DFT results

r2SCAN meta-GGA predicts that NbVIr6 (space group P-6m2) has a density of states within about 0.4 eV of the Fermi level of 0.424 states/eV per atom, a shear modulus (Hill average) of 198.9 GPa, a Young's modulus (Hill average) of 499.7 GPa, an energy of mixing from VIr3 and NbIr3 in the P63/mmc structure of 20.27 meV/atom, a Poisson's ratio (Hill average) of 0.256 and a longitudinal speed of sound in a polycrystal of 5.682 km/s.
BEEF-vdW gives a Gd substitutional on Cd (Gd(Cd)) in B1 CdSe (1 in 16) a density of states within about 0.4 eV of the Fermi level of 0.237 states/eV per atom, a spin polarisation near the Fermi level of -74.61 %, a net spin moment of the cell of 7.006 μB and a largest spin moment on one atom of 6.707 μB.